DFT results

Co$_3$Ni$_3$GeSi$_5$ (No. 25), under biaxial strain of -1.5% in the (001) plane, other dimensions fixed
functional: PET-OMat-S (machine-learned potential)
E$_{strain}$: 6.580 meV per atom
average in-plane normal stress (+ tensile, − compressive): -6.220 GPa

MgMnSe2 (P-4m2), +2% biaxial strain in the (001) plane
functional: mTASK
directionally averaged hole effective mass (harmonic mean): 0.605 mₑ

ordered BaCoRhAs$_{1.5}$P$_{0.5}$ (No. 5), external pressure of 4.5 GPa
functional: GGA-PBEsol
cell volume per atom: 18.7 Å^3/atom

beta-Ga$_2$Se$_3$, +5.4% shear, axes [100] and [010]
functional: sX-LDA
calculated minimum direct energy gap: 1.732 eV
expt.: unstrained Ga2Se3 (β, Cc): band gap 1.98 eV (300 K, electrical)